At the PBEsol+DMFT level, orthorhombic MnTe₅ (Cmmm) (remark: not the ground state) shows a largest lasting moment of a d shell in the paramagnet of 3.743 μB and a largest instantaneous moment of a d shell of 3.845 μB.

At the PBEsol+DMFT level, RuI3 (P63/mcm) (+4.5% shear strain between [0001] and [1-100]) shows a largest lasting moment of a d shell in the paramagnet of 0.366 μB, a largest instantaneous moment of a d shell of 1.457 μB and a mass enhancement of the quasiparticles of 1.297.

At the PBEsol+DMFT level, Ba3CoNb2O9 (P-3m1) shows a largest lasting moment of a d shell in the paramagnet of 2.835 μB and a largest instantaneous moment of a d shell of 2.872 μB.

At the PBEsol+DMFT level, full-Heusler Co₂CrGe (-3% biaxial strain parallel to (110)) shows a largest lasting moment of a d shell in the paramagnet of 2.591 μB and a largest instantaneous moment of a d shell of 3.040 μB.

At the PBEsol+DMFT level, rhombohedral HfTe₆VZr (R3) shows a largest lasting moment of a d shell in the paramagnet of 1.914 μB, a largest instantaneous moment of a d shell of 2.475 μB and a mass enhancement of the quasiparticles of 2.782.

According to PBEsol+DMFT, HfZr2MoN4 (C2) has a largest lasting moment of a d shell in the paramagnet of 0.194 μB, a largest instantaneous moment of a d shell of 1.639 μB and a mass enhancement of the quasiparticles of 1.117.

According to PBEsol+DMFT, orthorhombic Ge₄HfNi₄Zr₂ (Immm) (under uniaxial strain of +1% in the [100] direction, other dimensions fixed) has a largest lasting moment of a d shell in the paramagnet of 0.063 μB, a largest instantaneous moment of a d shell of 1.002 μB and a mass enhancement of the quasiparticles of 1.203.

At the PBEsol+DMFT level, trigonal CoInO₆Sr (P-31c) shows a largest lasting moment of a d shell in the paramagnet of 0.452 μB and a largest instantaneous moment of a d shell of 1.627 μB.

At the PBEsol+DMFT level, TaMnIrRh (I-4m2) shows a largest lasting moment of a d shell in the paramagnet of 3.010 μB and a largest instantaneous moment of a d shell of 3.315 μB.

According to PBEsol+DMFT, cubic ordered Hf₀.₅Zr₀.₅Fe₂ (F-43m) (under uniaxial strain of +2% in the [001] direction, other dimensions fixed) has a largest lasting moment of a d shell in the paramagnet of 0.804 μB, a largest instantaneous moment of a d shell of 1.972 μB and a mass enhancement of the quasiparticles of 1.978.

According to PBEsol+DMFT, Heusler AlCo₂Ti (Fm-3m) has a largest lasting moment of a d shell in the paramagnet of 0.339 μB, a largest instantaneous moment of a d shell of 1.581 μB and a mass enhancement of the quasiparticles of 1.639.

At the PBEsol+DMFT level, tetragonal Ge₄MnNi₃Y₂ (P-4m2) shows a largest lasting moment of a d shell in the paramagnet of 2.411 μB and a largest instantaneous moment of a d shell of 2.917 μB.

According to PBEsol+DMFT, orthorhombic CrPRu (Pnma) has a largest lasting moment of a d shell in the paramagnet of 3.177 μB and a largest instantaneous moment of a d shell of 3.493 μB.

At the PBEsol+DMFT level, tetragonal Ba₂CuO₆W (I4/mmm) (-1% biaxial strain parallel to (001)) shows a largest lasting moment of a d shell in the paramagnet of 0.883 μB and a largest instantaneous moment of a d shell of 0.957 μB.

At the PBEsol+DMFT level, NiGe (P213) shows a largest lasting moment of a d shell in the paramagnet of 0.031 μB, a largest instantaneous moment of a d shell of 0.974 μB and a mass enhancement of the quasiparticles of 1.189.

At the PBEsol+DMFT level, monoclinic Cu₂FePd₈ (C2/m) shows a largest lasting moment of a d shell in the paramagnet of 3.030 μB and a largest instantaneous moment of a d shell of 3.130 μB.

According to PBEsol+DMFT, monoclinic CuNi₃Sn₃ (Cm) has a largest lasting moment of a d shell in the paramagnet of 0.045 μB, a largest instantaneous moment of a d shell of 0.964 μB and a mass enhancement of the quasiparticles of 1.195.

According to PBEsol+DMFT, rhombohedral Ba₂LaO₆Ru (R-3) (+3% [0001] uniaxial strain) has a largest lasting moment of a d shell in the paramagnet of 2.394 μB and a largest instantaneous moment of a d shell of 2.707 μB.

According to PBEsol+DMFT, tetragonal CrPt₅ (P4/mmm) (+0.5% biaxial strain parallel to (001)) has a largest lasting moment of a d shell in the paramagnet of 1.270 μB, a largest instantaneous moment of a d shell of 2.432 μB and a mass enhancement of the quasiparticles of 1.455.

At the PBEsol+DMFT level, tetragonal Co₃Rh₂ (I4/mmm) (under 2 GPa pressure) shows a largest lasting moment of a d shell in the paramagnet of 0.914 μB, a largest instantaneous moment of a d shell of 1.660 μB and a mass enhancement of the quasiparticles of 2.227.

At the PBEsol+DMFT level, TiCrIrZn (F-43m) (-2% uniaxial strain along [001]) shows a largest lasting moment of a d shell in the paramagnet of 3.076 μB and a largest instantaneous moment of a d shell of 3.384 μB.

At the PBEsol+DMFT level, orthorhombic FeZn₅Zr₆ (Immm) shows a largest lasting moment of a d shell in the paramagnet of 0.544 μB, a largest instantaneous moment of a d shell of 1.803 μB and a mass enhancement of the quasiparticles of 1.196.

At the PBEsol+DMFT level, tetragonal Cr₂Cu₅Ni (I4/mmm) (cell parameters taken from Cr₂Co₅Ni) shows a largest lasting moment of a d shell in the paramagnet of 3.933 μB and a largest instantaneous moment of a d shell of 4.077 μB.

According to PBEsol+DMFT, orthorhombic GaSe₄V (Pnc2) has a largest lasting moment of a d shell in the paramagnet of 0.735 μB, a largest instantaneous moment of a d shell of 2.033 μB and a mass enhancement of the quasiparticles of 1.524.

At the PBEsol+DMFT level, orthorhombic AgTi₂ (Cmcm) shows a largest lasting moment of a d shell in the paramagnet of 0.438 μB, a largest instantaneous moment of a d shell of 1.730 μB and a mass enhancement of the quasiparticles of 1.397.

At the PBEsol+DMFT level, hexagonal Co₃FeNi₃ (P6₃/m) (-1.2% biaxial strain parallel to (0001)) shows a largest lasting moment of a d shell in the paramagnet of 2.233 μB and a largest instantaneous moment of a d shell of 2.582 μB.

At the PBEsol+DMFT level, cubic H₆LiNa₂Ni (Fm-3m) (under 9 GPa pressure) shows a largest lasting moment of a d shell in the paramagnet of 0.125 μB, a largest instantaneous moment of a d shell of 0.997 μB and a mass enhancement of the quasiparticles of 1.148.

According to PBEsol+DMFT, tetragonal Co₆MnTa (P4/mmm) (cell parameters taken from TaMnRh₆) has a largest lasting moment of a d shell in the paramagnet of 3.826 μB and a largest instantaneous moment of a d shell of 3.936 μB.

At the PBEsol+DMFT level, trigonal As₂NiO₉Sr₃ (P-3m1) shows a largest lasting moment of a d shell in the paramagnet of 1.828 μB and a largest instantaneous moment of a d shell of 1.875 μB.

According to PBEsol+DMFT, orthorhombic Co₂FeTi₂ (Immm) (+2% [001] uniaxial strain) has a largest lasting moment of a d shell in the paramagnet of 1.096 μB, a largest instantaneous moment of a d shell of 2.025 μB and a mass enhancement of the quasiparticles of 1.915.

At the PBEsol+DMFT level, trigonal Ag₄Co₃Cu₅ (P3m1) shows a largest lasting moment of a d shell in the paramagnet of 1.424 μB, a largest instantaneous moment of a d shell of 1.801 μB and a mass enhancement of the quasiparticles of 2.825.

At the PBEsol+DMFT level, tetragonal CrCuFe₂ (I4/mmm) shows a largest lasting moment of a d shell in the paramagnet of 1.116 μB, a largest instantaneous moment of a d shell of 2.128 μB and a mass enhancement of the quasiparticles of 2.502.